At the r2SCAN level, tetragonal Y-Zn-Sn compound YZnSn2 (P4/nmm, no. 129) (+0.5% biaxial strain in the (001) plane) shows a relative change in the (001) interplanar spacing of -0.484 %.

At the HSE06 level, orthorhombic magnesium aluminum selenide (MgAl2Se4) (Cccm, no. 66) shows a volume per atom of 23.4 Å3/atom.

According to PBEsol, Sc3In2YN6 (Amm2) has an average electron effective mass of 0.28 m0.

According to PBEsol, Mg2Sc2Pd (I4/mmm) has a K_0 of 59 GPa.